DFT results

La5Sn in Cmmm
functional: DFT-r2SCAN
field gradient Vzz (Sn): 6.17 ×10²¹ V/m²
field gradient's asymmetry (Sn): 0.48

CoAl4B2O10 in P21/c
functional: r²SCAN+U
field gradient Vzz (Co): -9.98 ×10²¹ V/m²
field gradient's asymmetry (Co): 0.99
quadrupole coupling size (Co): 101 MHz
highest NQR line (Co): 19.4 MHz
field gradient Vzz (B): 0.42 ×10²¹ V/m²
field gradient's asymmetry (B): 0.80

Ta3RuAl2C in Fd-3m
functional: DFT-r2SCAN
field gradient Vzz (Ta): -18.1 ×10²¹ V/m²
field gradient's asymmetry (Ta): 0.68
quadrupole coupling size (Ta): 1389 MHz
highest NQR line (Ta): 283 MHz
field gradient Vzz (Ru): -3.75 ×10²¹ V/m²
field gradient's asymmetry (Ru): 0.00

Ti2Pt2In in P4/mbm, tetragonal
functional: DFT-r2SCAN
field gradient Vzz (Ti): 4.34 ×10²¹ V/m²
field gradient's asymmetry (Ti): 0.39
quadrupole coupling size (Ti): 25.9 MHz
highest NQR line (Ti): 5.47 MHz
field gradient Vzz (In): 6.98 ×10²¹ V/m²
field gradient's asymmetry (In): 0.00

HgBiAs in R3m
functional: r²SCAN+rVV10
field gradient Vzz (Bi): -12.1 ×10²¹ V/m²
field gradient's asymmetry (Bi): 0.00
quadrupole coupling size (Bi): 123 MHz
highest NQR line (Bi): 20.5 MHz
field gradient Vzz (As): -0.69 ×10²¹ V/m²
field gradient's asymmetry (As): 0.00

Ca2Zn2I in P6_3/mmc, hexagonal
functional: r²SCAN+rVV10
field gradient Vzz (Ca): 0.54 ×10²¹ V/m²
field gradient's asymmetry (Ca): 0.00
quadrupole coupling size (Ca): 0.536 MHz
highest NQR line (Ca): 0.115 MHz
field gradient Vzz (Zn): 3.64 ×10²¹ V/m²
field gradient's asymmetry (Zn): 0.00

BaMgPd2 in R-3m
functional: DFT-r2SCAN
field gradient Vzz (Ba): -12.7 ×10²¹ V/m²
field gradient's asymmetry (Ba): 0.00
quadrupole coupling size (Ba): 72.5 MHz
highest NQR line (Ba): 36.2 MHz
field gradient Vzz (Mg): 2.65 ×10²¹ V/m²
field gradient's asymmetry (Mg): 0.00

AcAlSeO6 in P312, trigonal
functional: DFT-r2SCAN
field gradient Vzz (Se): 0.018 ×10²¹ V/m²
field gradient's asymmetry (Se): 0.00
field gradient Vzz (O): 14.2 ×10²¹ V/m²
field gradient's asymmetry (O): 0.16
quadrupole coupling size (O): 8.77 MHz
highest NQR line (O): 2.62 MHz

VNiIrGa in I-4m2, tetragonal
functional: DFT-r2SCAN
field gradient Vzz (V): 2.49 ×10²¹ V/m²
field gradient's asymmetry (V): 0.00
quadrupole coupling size (V): 3.13 MHz
highest NQR line (V): 0.670 MHz
field gradient Vzz (Ni): -1.84 ×10²¹ V/m²
field gradient's asymmetry (Ni): 0.00

Cs2MgU3O12 in R-3m, rhombohedral
functional: DFT-r2SCAN
field gradient Vzz (Cs): 1.57 ×10²¹ V/m²
field gradient's asymmetry (Cs): 0.00
quadrupole coupling size (Cs): 0.130 MHz
highest NQR line (Cs): 0.028 MHz
field gradient Vzz (Mg): 0.49 ×10²¹ V/m²
field gradient's asymmetry (Mg): 0.00

Bi6VO8(PO4)2 in C2
functional: r²SCAN+U
field gradient Vzz (V): -7.94 ×10²¹ V/m²
field gradient's asymmetry (V): 0.09
quadrupole coupling size (V): 9.98 MHz
highest NQR line (V): 2.14 MHz
field gradient Vzz (P): -3.09 ×10²¹ V/m²
field gradient's asymmetry (P): 0.87

Hf2Co2Ir2ZnAl in P-4m2, tetragonal
functional: DFT-r2SCAN
field gradient Vzz (Co): 0.46 ×10²¹ V/m²
field gradient's asymmetry (Co): 0.94
quadrupole coupling size (Co): 4.65 MHz
highest NQR line (Co): 0.902 MHz
field gradient Vzz (Zn): -0.20 ×10²¹ V/m²
field gradient's asymmetry (Zn): 0.93

Zr2AgZn16 in R3m
functional: DFT-r2SCAN
field gradient Vzz (Ag): -1.69 ×10²¹ V/m²
field gradient's asymmetry (Ag): 0.00

columbite calcium metaniobate
functional: DFT-r2SCAN
field gradient Vzz (Ca): -1.26 ×10²¹ V/m²
field gradient's asymmetry (Ca): 0.35
quadrupole coupling size (Ca): 1.24 MHz
highest NQR line (Ca): 0.262 MHz
field gradient Vzz (Nb): 7.29 ×10²¹ V/m²
field gradient's asymmetry (Nb): 0.63

C12H10N2O in Pc
functional: r²SCAN+rVV10
field gradient Vzz (O): -15.6 ×10²¹ V/m²
field gradient's asymmetry (O): 0.21
quadrupole coupling size (O): 9.64 MHz
highest NQR line (O): 2.87 MHz

La2ScPd3Ge4 in P-4m2, tetragonal
functional: DFT-r2SCAN
field gradient Vzz (La): 6.43 ×10²¹ V/m²
field gradient's asymmetry (La): 0.44
quadrupole coupling size (La): 32.0 MHz
highest NQR line (La): 6.73 MHz
field gradient Vzz (Sc): -0.35 ×10²¹ V/m²
field gradient's asymmetry (Sc): 0.00

RbK3Np2Se6 in C2/m, monoclinic
functional: r²SCAN+rVV10
field gradient Vzz (Rb): -5.35 ×10²¹ V/m²
field gradient's asymmetry (Rb): 0.80
quadrupole coupling size (Rb): 17.3 MHz
highest NQR line (Rb): 9.50 MHz

Sr2PtZn3Sn4 in P-4m2, tetragonal
functional: DFT-r2SCAN
field gradient Vzz (Sr): -1.30 ×10²¹ V/m²
field gradient's asymmetry (Sr): 0.01
quadrupole coupling size (Sr): 9.62 MHz
highest NQR line (Sr): 1.60 MHz

YbMnGe in P-62m, hexagonal
functional: DFT-r2SCAN
field gradient Vzz (Mn): 3.21 ×10²¹ V/m²
field gradient's asymmetry (Mn): 0.79
quadrupole coupling size (Mn): 25.6 MHz
highest NQR line (Mn): 7.02 MHz

Th6BCl15 in Im-3m, cubic
functional: r²SCAN+rVV10
field gradient Vzz (Th): -15.8 ×10²¹ V/m²
field gradient's asymmetry (Th): 0.00
quadrupole coupling size (Th): 1189 MHz
highest NQR line (Th): 357 MHz
field gradient Vzz (B): 0.00 ×10²¹ V/m²

huttonite (thorium silicate)
functional: DFT-r2SCAN
field gradient Vzz (Th): 34.1 ×10²¹ V/m²
field gradient's asymmetry (Th): 0.50
quadrupole coupling size (Th): 2561 MHz
highest NQR line (Th): 735 MHz
field gradient Vzz (Si): -1.93 ×10²¹ V/m²
field gradient's asymmetry (Si): 0.46

Ra2Mn2OSe2F2 in I4/mmm, tetragonal
functional: DFT-r2SCAN
field gradient Vzz (Ra): -4.96 ×10²¹ V/m²
field gradient's asymmetry (Ra): 0.00
field gradient Vzz (Mn): -6.42 ×10²¹ V/m²
field gradient's asymmetry (Mn): 0.16
quadrupole coupling size (Mn): 51.2 MHz
highest NQR line (Mn): 15.3 MHz

L12 YPd3 in Pm-3m
functional: DFT-r2SCAN
field gradient Vzz (Y): 0.00 ×10²¹ V/m²

BiOTeSe2 in P4/nmm, tetragonal
functional: DFT-r2SCAN
field gradient Vzz (Bi): -5.06 ×10²¹ V/m²
field gradient's asymmetry (Bi): 0.00
quadrupole coupling size (Bi): 51.6 MHz
highest NQR line (Bi): 8.61 MHz
field gradient Vzz (O): -1.84 ×10²¹ V/m²
field gradient's asymmetry (O): 0.00

Sc3RuAl3Ge2 in P-62m, hexagonal
functional: DFT-r2SCAN
field gradient Vzz (Ge): -4.46 ×10²¹ V/m²
field gradient's asymmetry (Ge): 0.00
quadrupole coupling size (Ge): 21.1 MHz
highest NQR line (Ge): 3.52 MHz

Cs2TlCoF6 in Immm, orthorhombic
functional: r²SCAN+U
field gradient Vzz (Co): 23.1 ×10²¹ V/m²
field gradient's asymmetry (Co): 0.09
quadrupole coupling size (Co): 234 MHz
highest NQR line (Co): 50.2 MHz

ZnMnSnO4 in Imma, orthorhombic
functional: r²SCAN+U
field gradient Vzz (Zn): 2.24 ×10²¹ V/m²
field gradient's asymmetry (Zn): 0.55
quadrupole coupling size (Zn): 6.60 MHz
highest NQR line (Zn): 1.88 MHz
field gradient Vzz (Mn): 3.29 ×10²¹ V/m²
field gradient's asymmetry (Mn): 0.33

Y2MgTe3 in R-3c, rhombohedral
functional: r²SCAN+rVV10
field gradient Vzz (Te): 7.87 ×10²¹ V/m²
field gradient's asymmetry (Te): 0.83

BaSrAg2Bi2 in P-3m1
functional: r²SCAN+rVV10
field gradient Vzz (Ba): 0.29 ×10²¹ V/m²
field gradient's asymmetry (Ba): 0.00
quadrupole coupling size (Ba): 1.68 MHz
highest NQR line (Ba): 0.838 MHz
field gradient Vzz (Sr): 0.43 ×10²¹ V/m²
field gradient's asymmetry (Sr): 0.00

Sc3RhPt3 in R-3
functional: DFT-r2SCAN
field gradient Vzz (Sc): -1.94 ×10²¹ V/m²
field gradient's asymmetry (Sc): 0.49
quadrupole coupling size (Sc): 10.3 MHz
highest NQR line (Sc): 2.16 MHz

C12H11Fe2NO8S2 in P-1
functional: r²SCAN+rVV10
field gradient Vzz (N): -12.3 ×10²¹ V/m²
field gradient's asymmetry (N): 0.02
quadrupole coupling size (N): 6.09 MHz
highest NQR line (N): 4.60 MHz

Rb2PaWO6 in Fm-3m
functional: DFT-r2SCAN
field gradient Vzz (Rb): 0.00 ×10²¹ V/m²
field gradient Vzz (Pa): 0.00 ×10²¹ V/m²
field gradient Vzz (W): 0.00 ×10²¹ V/m²
field gradient Vzz (O): 2.22 ×10²¹ V/m²
field gradient's asymmetry (O): 0.00
quadrupole coupling size (O): 1.37 MHz